Calculated properties

LC-ωPBE gives GeSi7 (Cm) (-2.4% biaxial strain in the (001) plane) a lowest zone-center optical phonon frequency (negative if imaginary) of 101.3 cm^-1. GGA-PBEsol predicts that ordered Ga₁.₅Al₀.₅NSb (Pmm2) has a lowest zone-center optical phonon frequency (negative if imaginary) of 38.14 cm^-1. GGA-PBEsol predicts that ZnS (P6₃mc) (under uniaxial strain of -0.5% in the [11̄00] direction) has a lowest zone-center optical phonon frequency (negative if imaginary) of 17.51 cm^-1. GGA-PBEsol gives CaLaZn4 (F-43m) a lowest zone-center optical phonon frequency (negative if imaginary) of 107.3 cm^-1, a λ_ep of 0.429 and a mean free path l_e of conduction electrons at 300 K of 5.689 nm. GGA-PBEsol gives TiRuW2N4 (Amm2) a lowest zone-center optical phonon frequency (negative if imaginary) of -109.3 cm^-1. GGA-PBEsol gives TiOsCoGa (F-43m) (on the lattice of TiFeCoGa) a lowest zone-center optical phonon frequency (negative if imaginary) of 256.9 cm^-1. PET-MAD-S 1.6 (machine-learned potential) gives Na3HgF6 (R3) (at 4 GPa) a lowest zone-center optical phonon frequency (negative if imaginary) of 111.8 cm^-1. GGA-PBEsol predicts that PbSi₃Ge₄ (R3m) has a lowest zone-center optical phonon frequency (negative if imaginary) of 31.24 cm^-1. GFN1-xTB (tight binding) gives ordered W₀.₇₅Mo₀.₂₅S₀.₅Se₁.₅ (P3m1) (+0.75% (0001) biaxial strain) (remark: doubtful: it relaxed to a cell whose proportions differ from the given one's by over 8%) a lowest zone-center optical phonon frequency (negative if imaginary) of 15.04 cm^-1. GGA-PBEsol predicts that Sc₃SiTe₂ (Immm) has a lowest zone-center optical phonon frequency (negative if imaginary) of 68.18 cm^-1. PET-OMAD-S (machine-learned potential) gives WPt₂ (Immm) (+1% (001) biaxial strain) a lowest zone-center optical phonon frequency (negative if imaginary) of 103.7 cm^-1. HSE predicts that KMg₄Sb₃ (R3̄m) has a lowest zone-center optical phonon frequency (negative if imaginary) of 48.96 cm^-1. PET-OMat-S (machine-learned potential) predicts that MoRu₄Al₃ (P4/mmm) has a lowest zone-center optical phonon frequency (negative if imaginary) of 141.2 cm^-1. PET-OMat-S (machine-learned potential) predicts that Zn₄RhNi (I4/mmm) has a lowest zone-center optical phonon frequency (negative if imaginary) of 49.54 cm^-1. HSE12 predicts that La₂NiP₂ (I4/mmm) has a lowest zone-center optical phonon frequency (negative if imaginary) of 66.58 cm^-1. r²SCAN gives ordered Na₀.₅Li₀.₅InTe₂ (I4̄) a lowest zone-center optical phonon frequency (negative if imaginary) of 37.96 cm^-1.